DFT results

Q: What does DFT (r2SCAN) give for Zr2WCrB2N2 in Amm2?
A: The formation energy from the elements is -1.16 eV per atom.

Q: What does r²SCAN+U give for Ge₂MoO₆ in I4₁md?
A: The largest local moment is 1.08 μ_B and the spontaneous magnetization is 0.00 T.

Q: What does DFT (r2SCAN) give for Ta₃CoB₄ in Pnma?
A: The D_calc is 12.87 g cm⁻³, the formation energy with respect to competing phases is 42 meV/atom, the E_coh is 7.38 eV per atom and the DOS(E_F) is 0.30 per eV per atom.

Task: estimate the hybrid DFT (HSE06) result for Cu₂MgGeTe₄ in I4̄2m.
Answer: calculated direct band gap 0.95 eV

Measurements on In2O3 (D5_3, Ia-3) find a density of 7.179 g/cm³.
Task: estimate the r²SCAN+U result for In₂O₃ in R3̄ (without spin polarization).
Answer: D_calc 7.01 g cm⁻³

Q: What does derived from the RPA on the spins' coupling (on r²SCAN+U's orbitals) give for beta-Ni₂P₂O₇ (remark: too small to rank the orders)?
A: The RPA energy of the ferromagnetic state relative to the most stable antiparallel order is 3 meV per magnetic atom.

Q: What does DFT (r2SCAN) give for Fe₅OsAl₂ in Immm?
A: The largest local moment is 2.76 μ_B, the spontaneous magnetization is 1.50 T, the unsigned degree of spin polarisation at E_F is 43 % and the energy gain of the FM state over the most stable alternative spin configuration is 51 meV per magnetic atom.

Q: What does r²SCAN+U give for Cu3NiO5 in P-1?
A: The mean atomic volume is 10.3 A^3/atom.

Q: What does DFT (r2SCAN) give for a (001) slab of CuCr₄VS₈ in Pmma?
A: The vacuum work function is 5.44 eV.

Task: estimate the DFT (r2SCAN) result for Mn₂Ge in P6₃/mmc.
Answer: largest local moment 3.69 μ_B, spontaneous magnetization 0.00 T, unsigned degree of spin polarisation at E_F 0.00 % and energy gain of the FM state over the most stable alternative spin configuration -58 meV per magnetic atom

Task: estimate the r²SCAN+rVV10 result for Al2Te2S in Imm2.
Answer: mean atomic volume 30.1 A^3/atom

Q: What does HSE06 with spin-orbit coupling give for ZnIn₂As₂Te in Pmn2₁?
A: The calculated band gap E_g is 0.68 eV.